{"compound": "HfPtSi", "space_group": "P2₁/m", "system": "neutral native Pt interstitial, 36-atom cell, μi = μi(pure element)", "method": "vdW-DF3-opt1", "remark": "doubtful: it includes the strain energy of another functional's geometry", "defect formation energy [eV]": 3.53}
{"compound": "ordered Mg₀.₅Cd₀.₅S", "space_group": "R3m", "system": "neutral native Mg interstitial, 32-atom cell, μi = μi(pure element)", "method": "LAK", "remark": "doubtful: it includes the strain energy of another functional's geometry", "defect formation energy [eV]": 2.47}
{"compound": "In4Ga3BP8", "space_group": "P2", "system": "neutral O interstitial, 32-atom cell, from the pure elements", "method": "r²SCAN", "defect formation energy [eV]": -2.20}
{"compound": "Ba₂YAuO₆", "space_group": "Fm3̄m", "system": "neutral Y antisite on the Au site, 40-atom cell, μi = μi(pure element)", "method": "DFT-LDA", "remark": "doubtful: it includes the strain energy of another functional's geometry", "defect formation energy [eV]": -5.73}